Simulation summary

Task: estimate the r2SCAN meta-GGA result for hexagonal Ca6RhGa2 [P-62m] (remark: metallic, and in good metals electrons carry most of the heat).
Answer: bulk over shear modulus 1.94, longitudinal sound speed 4.34 km/s, transverse sound speed 2.40 km/s, mean sound speed 2.67 km/s, Debye temperature 262 K and minimum lattice thermal conductivity 0.55 W/(m K)

Task: estimate the r2SCAN meta-GGA result for monoclinic Ca8MgZn2 [C2/m].
Answer: resistivity times mean free path along worst axis 32.8 ×10⁻¹⁶ Ω m² and spin polarisation of current 24 %